formula & space group & case & functional & remark & local moment on the Pd atom (charge +1, in its PAW sphere) [μB] & local moment on the Pd atom (charge -1, in its PAW sphere) [μB] & local moment on the Pd atom (charge -2, in its PAW sphere) [μB] & local moment on the Pd atom (charge -3, in its PAW sphere) [μB] \\
\hline
Si$_{2}$CN$_{4}$ & Aea2, #41 & Pd-for-C substitution ($\mathrm{Pd_{C}}$) & r2SCAN meta-GGA & the spin is unsure; this charge state isn't settled & 0.48 & 0.39 & 0.88 & 0.64 \\